DFT results

* α-aluminium oxide in R$\bar{3}$c, No. 167, Au-for-Al substitution (AuAl), charge +1, spin 1/2, about C1 symmetry, nucleus: O with 3 Al at 1.86 to 2.00 Å and 1 Au at 1.97 Å, 1.97 Å from the atom with the most spin: HSE net p spin on the atom (in its PAW sphere) 0.020 electrons
* boron nitride in F$\bar{4}$3m, No. 216, Fe-for-B substitution (FeB), charge 0, spin 5/2, about Td symmetry, nucleus: N with 4 B at 1.54 to 1.57 Å, 3.98 Å from the atom with the most spin, mean of 12 alike: HSE net p spin on the atom (in its PAW sphere) 0.008 electrons